First-principles data

Task: estimate the DD-RSH-CAM result for Pt on Al's site in Ga3AlP4 (P-43m) (an ordered alloy).
Answer: distance from the Pt atom to its nearest neighbour, P (charge +1) 2.30 Å, displacement of the Pt atom from the lattice site (charge +1) 0.22 Å, distance from the Pt atom to its nearest neighbour, P (charge 0) 2.31 Å, displacement of the Pt atom from the lattice site (charge 0) 0.21 Å, distance from the Pt atom to its nearest neighbour, P (charge -1) 2.32 Å and displacement of the Pt atom from the lattice site (charge -1) 0.00 Å